DFT results

scalar-relativistic Hartree-Fock predicts that the silicon–rhodium neutral-atom pair in isolation (lowest electronic state found, classical scattering by the repulsive part of the potential, by centre-of-mass energy) (remark: not checked against measurements) has a σ_MT(E = 100 eV) of 3.63 Å², a σ_MT(E = 300 eV) of 2.25 Å², a σ_MT(E = 1000 eV) of 1.13 Å² and a σ_MT(E = 3000 eV) of 0.546 Å².
scalar-relativistic r2SCAN predicts that an isolated pair of neutral Co and Sn atoms (lowest electronic state found, classical scattering by the repulsive part of the potential, by centre-of-mass energy) (remark: not checked against measurements) has a σ_MT(E = 100 eV) of 4.36 Å², a σ_MT(E = 300 eV) of 2.75 Å², a σ_MT(E = 1000 eV) of 1.47 Å² and a σ_MT(E = 3000 eV) of 0.788 Å².